First-principles data

Sc6MnIn2 [P-62m, hexagonal]; DFT (r2SCAN); wavelength at the reflectance minimum 540 nm; reflectance R(λ_dip) 41 %
LaRu2C2 [Fddd, orthorhombic]; DFT (r2SCAN); wavelength at the reflectance minimum 480 nm; reflectance R(λ_dip) 44 %
YPd2In [P63/mmc, hexagonal]; DFT (r2SCAN); wavelength at the reflectance minimum 420 nm; reflectance R(λ_dip) 37 %
β-gadolinium dihydride; DFT (r2SCAN); wavelength at the reflectance minimum 610 nm; reflectance R(λ_dip) 16 %
VFeAu [I4mm, tetragonal]; DFT (r2SCAN); wavelength at the reflectance minimum 720 nm; reflectance R(λ_dip) 55 %
LaNiPN [P4/nmm]; DFT (r2SCAN); wavelength at the reflectance minimum 640 nm; reflectance R(λ_dip) 25 %
CsCl-type GdCu; DFT (r2SCAN); wavelength at the reflectance minimum 470 nm; reflectance R(λ_dip) 35 %
LiLa2Ge4Si2 [Cmmm, orthorhombic]; DFT (r2SCAN); wavelength at the reflectance minimum 410 nm; reflectance R(λ_dip) 48 %
CaGa4Al2 [Cmcm]; DFT (r2SCAN); wavelength at the reflectance minimum 440 nm; reflectance R(λ_dip) 62 %
Nb3Ru5 [Cmmm, orthorhombic]; DFT (r2SCAN); wavelength at the reflectance minimum 670 nm; reflectance R(λ_dip) 59 %
Dy2Al [Pnma]; DFT (r2SCAN); wavelength at the reflectance minimum 440 nm; reflectance R(λ_dip) 47 %
SmRuGe [Pnma, orthorhombic]; DFT (r2SCAN); wavelength at the reflectance minimum 550 nm; reflectance R(λ_dip) 43 %
Y4Ru3Rh [P4/mmm, tetragonal]; DFT (r2SCAN); wavelength at the reflectance minimum 440 nm; reflectance R(λ_dip) 35 %
Nb2RhTe6 [C2/m, monoclinic]; r2SCAN+rVV10; wavelength at the reflectance minimum 580 nm; reflectance R(λ_dip) 38 %
HfTi2AgN [P4/mmm, tetragonal]; DFT (r2SCAN); wavelength at the reflectance minimum 540 nm; reflectance R(λ_dip) 49 %
PtSi (platinum monosilicide) [P63/mmc, hexagonal]; DFT (r2SCAN); wavelength at the reflectance minimum 630 nm; reflectance R(λ_dip) 46 %
Sc4Au2O [I4/mmm, tetragonal]; DFT (r2SCAN); wavelength at the reflectance minimum 630 nm; reflectance R(λ_dip) 42 %
BaSrRh2Ge2 [P4mm]; r2SCAN+rVV10; wavelength at the reflectance minimum 480 nm; reflectance R(λ_dip) 31 %
Na2RhP2 [P4/mbm, tetragonal]; DFT (r2SCAN); wavelength at the reflectance minimum 700 nm; reflectance R(λ_dip) 21 %
CaLaCuAu [F-43m, cubic]; DFT (r2SCAN); wavelength at the reflectance minimum 650 nm; reflectance R(λ_dip) 48 %
SrIr2SiAs [I4mm]; DFT (r2SCAN); wavelength at the reflectance minimum 460 nm; reflectance R(λ_dip) 39 %
Ta6Rh5Pt [Immm, orthorhombic]; DFT (r2SCAN); wavelength at the reflectance minimum 720 nm; reflectance R(λ_dip) 51 %
ScZrNiRu [Pmmm, orthorhombic]; DFT (r2SCAN); wavelength at the reflectance minimum 540 nm; reflectance R(λ_dip) 45 %
Hf2Ni2Ag [P4/mbm]; DFT (r2SCAN); wavelength at the reflectance minimum 430 nm; reflectance R(λ_dip) 45 %
Zr2Ni [Pnma, orthorhombic]; DFT (r2SCAN); wavelength at the reflectance minimum 520 nm; reflectance R(λ_dip) 48 %
Ta4Sb [I4/m, tetragonal]; DFT (r2SCAN); wavelength at the reflectance minimum 640 nm; reflectance R(λ_dip) 51 %
YbMnGe [Pnma]; DFT (r2SCAN); wavelength at the reflectance minimum 520 nm; reflectance R(λ_dip) 44 %
HfCuAl [P-62m]; DFT (r2SCAN); wavelength at the reflectance minimum 610 nm; reflectance R(λ_dip) 53 %
CaYIr4Ge4 [P4/mmm, tetragonal]; DFT (r2SCAN); wavelength at the reflectance minimum 440 nm; reflectance R(λ_dip) 37 %
Ta2Pd6Pt [C2/m, monoclinic]; DFT (r2SCAN); wavelength at the reflectance minimum 420 nm; reflectance R(λ_dip) 53 %
YRu6P4 [P-6m2, hexagonal]; DFT (r2SCAN); wavelength at the reflectance minimum 510 nm; reflectance R(λ_dip) 48 %
PdSn4S3 [Pm, monoclinic]; r2SCAN+rVV10; wavelength at the reflectance minimum 390 nm; reflectance R(λ_dip) 41 %